Calculations on the Ca$_2$SnO$_4$(101)/cubic ZnS(110) heterojunction with r²SCAN+rVV10 with HSE06 band edges yield a VBM of Ca$_2$SnO$_4$ relative to ZnS of -1.23 eV and a CBM of Ca$_2$SnO$_4$ relative to ZnS of -0.155 eV.

With r²SCAN+rVV10 with HSE06 band edges, we obtain for I-42m Ag2ZnSnS4(001) on I41/a CaMoO4(001) a VBM of Ag$_2$ZnSnS$_4$ relative to CaMoO$_4$ of 3.54 eV and a CBM of Ag$_2$ZnSnS$_4$ relative to CaMoO$_4$ of 0.0466 eV.

Calculations on the AlP(110)/MgTe(11$\bar{2}$0) heterojunction with r²SCAN+rVV10 with HSE06 band edges yield a VBM of AlP relative to MgTe of 0.267 eV and a CBM of AlP relative to MgTe of -0.581 eV.

Calculations on the AlInN$_2$(010) [wurtzite (10-10)]/MgCl$_2$(0001) heterojunction with r²SCAN+rVV10 with HSE06 band edges yield a VBM of AlInN$_2$ relative to MgCl$_2$ of 3.21 eV and a CBM of AlInN$_2$ relative to MgCl$_2$ of -1.27 eV.

With r²SCAN+rVV10 with HSE06 band edges, we obtain for the BaO(100)/K$_2$Se(110) heterojunction, coincidence cell 2 a VBM of BaO relative to K$_2$Se of -0.113 eV and a CBM of BaO relative to K$_2$Se of 0.153 eV.

Calculations on the Nd$_2$O$_2$S(01$\bar{1}$1)/Si(100) heterojunction, coincidence cell 3 with r²SCAN+rVV10 with HSE06 band edges (remark: 4f levels left out) yield a VBM of Nd$_2$O$_2$S relative to Si of -2.26 eV and a CBM of Nd$_2$O$_2$S relative to Si of 0.518 eV.

With r²SCAN+rVV10 with HSE06 band edges, we obtain for Fdd2 Ba3P4(110) on I4/mcm TlSe(211) a VBM of Ba$_3$P$_4$ relative to TlSe of -0.0568 eV and a CBM of Ba$_3$P$_4$ relative to TlSe of 0.491 eV.

With r²SCAN+rVV10 with HSE06 band edges, we obtain for the Sb$_2$S$_3$(100)/Sb$_2$AsS$_2$(20$\bar{1}$) heterojunction a VBM of Sb$_2$S$_3$ relative to Sb$_2$AsS$_2$ of -1.22 eV and a CBM of Sb$_2$S$_3$ relative to Sb$_2$AsS$_2$ of -0.0378 eV.

With r²SCAN+rVV10 with HSE06 band edges, we obtain for the hexagonal MoTe$_2$(0001)/NbO$_2$(100) heterojunction a VBM of MoTe$_2$ relative to NbO$_2$ of 0.223 eV and a CBM of MoTe$_2$ relative to NbO$_2$ of -0.0859 eV.

Calculations on the RbErS$_2$(0001)/Ge(100) heterojunction, coincidence cell 2 with r²SCAN+rVV10 with HSE06 band edges (remark: 4f levels left out) yield a VBM of RbErS$_2$ relative to Ge of -0.485 eV and a CBM of RbErS$_2$ relative to Ge of 2.01 eV.

Calculations on the Cu$_2$GeSe$_3$(010)/trigonal Si$_3$N$_4$(10$\bar{1}$0) heterojunction with r²SCAN+rVV10 with HSE06 band edges yield a VBM of Cu$_2$GeSe$_3$ relative to Si$_3$N$_4$ of 1.17 eV and a CBM of Cu$_2$GeSe$_3$ relative to Si$_3$N$_4$ of -4.49 eV.

With r²SCAN+rVV10 with HSE06 band edges, we obtain for the PbClF(001)/MgO(100) heterojunction a VBM of PbClF relative to MgO of -1.85 eV and a CBM of PbClF relative to MgO of -4.26 eV.

With r²SCAN+rVV10 with HSE06 band edges, we obtain for the Ba$_4$Sb$_2$O(001)/Ta$_3$N$_5$(110) heterojunction a VBM of Ba$_4$Sb$_2$O relative to Ta$_3$N$_5$ of 1.79 eV and a CBM of Ba$_4$Sb$_2$O relative to Ta$_3$N$_5$ of 0.510 eV.

Calculations on Fm-3m KCl(100) on I-42d CuInTe2(001) with r²SCAN+rVV10 with HSE06 band edges yield a VBM of KCl relative to CuInTe$_2$ of -1.96 eV and a CBM of KCl relative to CuInTe$_2$ of 3.81 eV.

With r²SCAN+rVV10 with HSE06 band edges, we obtain for the InP(110)/hexagonal BN(0001) heterojunction a VBM of InP relative to BN of 1.23 eV and a CBM of InP relative to BN of -2.91 eV.

With r²SCAN+rVV10 with HSE06 band edges, we obtain for the InSe(0001) (P$\bar{6}$m2)/MnTe(0001) heterojunction a VBM of InSe relative to MnTe of -0.135 eV and a CBM of InSe relative to MnTe of -0.0983 eV.